Computed values

bare W(110), surface W atom (bonded to H and 10 W, and to C of the adsorbate; level with the adsorbate-free surface's top heavy atom) beside reacted SiH(NMe2)3 (split into C6H18N3Si (on W) and H (on W)), coverage 0.88 per nm² by r2SCAN+rVV10 (remark: other products may be lower) => W-H bond distance 1.90 angstrom, lower end of the W–W bond-length range 2.71 angstrom, longest W-W bond distance 3.16 angstrom, r(W_surf–C_ads) 2.59 angstrom